We ran r2SCAN on AuZn13 (C2/m, #12) and found that its L* (CIELAB colour) is 91, its CIELAB a* is 0.00, its yellowness (b*) is -1 and its CIELAB chroma C* is 2. When Sc4RhAgAu2 (R-3m, #166) is calculated with r2SCAN, the L* (CIELAB colour) is 67, the CIELAB a* is 14, the yellowness (b*) is 8 and the CIELAB chroma C* is 16. We ran r2SCAN on BaAg3Ga (Fmm2, #42) and found that its L* (CIELAB colour) is 83, its CIELAB a* is -2, its yellowness (b*) is 4 and its CIELAB chroma C* is 4. We ran r2SCAN on BaSr2In4 (Immm, #71) and found that its L* (CIELAB colour) is 79, its CIELAB a* is 2, its yellowness (b*) is 5 and its CIELAB chroma C* is 6. When Ta8NbW2 (C2/m, #12) is calculated with r2SCAN, the L* (CIELAB colour) is 74, the CIELAB a* is 2, the yellowness (b*) is 0.00 and the CIELAB chroma C* is 2. When YRu2P2 (I4/mmm, #139) is calculated with r2SCAN, the L* (CIELAB colour) is 73, the CIELAB a* is 1, the yellowness (b*) is 5 and the CIELAB chroma C* is 5. When CeNi4PdH7 (F-43m, #216) is calculated with r2SCAN, the L* (CIELAB colour) is 75, the CIELAB a* is 3, the yellowness (b*) is 14 and the CIELAB chroma C* is 14. We ran r2SCAN on YTiAs (P4/nmm, #129) and found that its L* (CIELAB colour) is 71, its CIELAB a* is -2, its yellowness (b*) is 6 and its CIELAB chroma C* is 6. When Li4RhPdTl2 (P-4m2, #115) is calculated with r2SCAN, the L* (CIELAB colour) is 83, the CIELAB a* is 1, the yellowness (b*) is 8 and the CIELAB chroma C* is 8. We ran r2SCAN on Zr6RuAs2 (P-62m) and found that its L* (CIELAB colour) is 78, its CIELAB a* is 1, its yellowness (b*) is 3 and its CIELAB chroma C* is 3. When V12MoRu3 (P4/mmm) is calculated with r2SCAN, the L* (CIELAB colour) is 83, the CIELAB a* is 0.00, the yellowness (b*) is 5 and the CIELAB chroma C* is 5. When BaIr2Al5 (Immm, #71) is calculated with r2SCAN, the L* (CIELAB colour) is 73, the CIELAB a* is 4, the yellowness (b*) is 9 and the CIELAB chroma C* is 9. We ran r2SCAN+rVV10 on La4SI5 (C2/m) and found that its L* (CIELAB colour) is 55, its CIELAB a* is 7, its yellowness (b*) is 21 and its CIELAB chroma C* is 22. We ran r2SCAN on SrRhPt2Ga4 (R-3m, #166) and found that its L* (CIELAB colour) is 78, its CIELAB a* is 0.00, its yellowness (b*) is 11 and its CIELAB chroma C* is 11. We ran r2SCAN on VAlB4 (Immm, #71) and found that its L* (CIELAB colour) is 71, its CIELAB a* is 5, its yellowness (b*) is 2 and its CIELAB chroma C* is 6. When ScNi4Rh (F-43m, #216) is calculated with r2SCAN, the L* (CIELAB colour) is 82, the CIELAB a* is 0.00, the yellowness (b*) is 0.00 and the CIELAB chroma C* is 0.00. We ran r2SCAN on Pt3B (P6_322, #182) and found that its L* (CIELAB colour) is 80, its CIELAB a* is -1, its yellowness (b*) is 6 and its CIELAB chroma C* is 6. We ran r2SCAN on CaAgGa4 (Cmcm, #63) and found that its L* (CIELAB colour) is 88, its CIELAB a* is -1, its yellowness (b*) is 2 and its CIELAB chroma C* is 2. We ran r2SCAN on Sr3Pt4As4 (Immm) and found that its L* (CIELAB colour) is 75, its CIELAB a* is -1, its yellowness (b*) is 15 and its CIELAB chroma C* is 15. When EuFe2As2 (I4/mmm) is calculated with r2SCAN, the L* (CIELAB colour) is 74, the CIELAB a* is 2, the yellowness (b*) is 3 and the CIELAB chroma C* is 4. When Ti4Sb2AsP (P-3m1, #164) is calculated with r2SCAN, the L* (CIELAB colour) is 74, the CIELAB a* is 0.00, the yellowness (b*) is -2 and the CIELAB chroma C* is 2. We ran r2SCAN on Ca3Ag11 (Immm, #71) and found that its L* (CIELAB colour) is 91, its CIELAB a* is 0.00, its yellowness (b*) is 4 and its CIELAB chroma C* is 4. When MgCuGa2 (R3m, #160) is calculated with r2SCAN, the L* (CIELAB colour) is 86, the CIELAB a* is -1, the yellowness (b*) is 4 and the CIELAB chroma C* is 4. When Mg3Pd2PtGa3 (P-62m, #189) is calculated with r2SCAN, the L* (CIELAB colour) is 91, the CIELAB a* is -2, the yellowness (b*) is 5 and the CIELAB chroma C* is 6. We ran r2SCAN on Ni3Cu2Zn4 (C2/m, #12) and found that its L* (CIELAB colour) is 80, its CIELAB a* is 2, its yellowness (b*) is 8 and its CIELAB chroma C* is 9. We ran r2SCAN on Sc4Zr5 (I4/mmm) and found that its L* (CIELAB colour) is 77, its CIELAB a* is 4, its yellowness (b*) is 0.00 and its CIELAB chroma C* is 4. We ran r2SCAN+rVV10 on MnVS4 (C2/m) and found that its L* (CIELAB colour) is 68, its CIELAB a* is 0.00, its yellowness (b*) is 3 and its CIELAB chroma C* is 3. When Ca4CuAuN2 (Amm2, #38) is calculated with r2SCAN, the L* (CIELAB colour) is 71, the CIELAB a* is 5, the yellowness (b*) is -3 and the CIELAB chroma C* is 5. We ran r2SCAN on Pu3Pb (Pm-3m) and found that its L* (CIELAB colour) is 81, its CIELAB a* is -3, its yellowness (b*) is 6 and its CIELAB chroma C* is 7. When LaZrZn4 (P6/mmm, #191) is calculated with r2SCAN, the L* (CIELAB colour) is 77, the CIELAB a* is -1, the yellowness (b*) is 1 and the CIELAB chroma C* is 2. When Rh2CrGe (I4/mmm, #139) is calculated with r2SCAN, the L* (CIELAB colour) is 83, the CIELAB a* is -3, the yellowness (b*) is 2 and the CIELAB chroma C* is 4. When TaNbMo2 (P4/mmm, #123) is calculated with r2SCAN, the L* (CIELAB colour) is 78, the CIELAB a* is 3, the yellowness (b*) is -1 and the CIELAB chroma C* is 3.